First-principles data

Mg6Pt5H7 in C2/m, (001) surface by r²SCAN → surface energy 0.77 J/m2
Cu4Hf3Si2 in P-62m, (30-31) slab by r²SCAN → surface energy 2.25 J/m2
AlRu4Si3 in P4/mmm, (110) slab by r²SCAN → surface energy 2.09 J/m2
alpha-HgS, (01-11) slab by r²SCAN → surface energy 0.31 J/m2